Computed values

1. trirutile-type MgTa2O6, (110) slab, atoms: as cut, against: SiC: r²SCAN ionization potential (semilocal DFT) 8.30 eV, depth of the conduction band minimum below the vacuum level in semilocal DFT 4.90 eV, CBO relative to cubic SiC (no hybrid functional) -0.42 eV, hole barrier height from cubic SiC without a hybrid functional 2.10 eV, limiting carrier injection barrier from cubic SiC without a hybrid functional -0.42 eV